First-principles data

TiO2(001) (anatase, hydroxylated, terminal OH at 4.7 nm⁻²), surface Ti atom (bonded to 5 O, and to O of the adsorbate; 1.6 Å below the adsorbate-free surface's top heavy atom) beside intact adsorbed BuOH, adsorption density 0.78 nm⁻²; r²SCAN ΔSCF on r²SCAN+rVV10 geometries (remark: the real surface's full reconstruction is left out; less sure for a transition metal in a compound); Ti 2p3/2 chemical shift referenced to the substrate's own Ti 2p3/2 line 0.03 eV; ΔBE_initial(Ti 2p3/2) vs. substrate peak -0.14 eV; ΔBE_final(Ti 2p3/2) vs. substrate peak 0.17 eV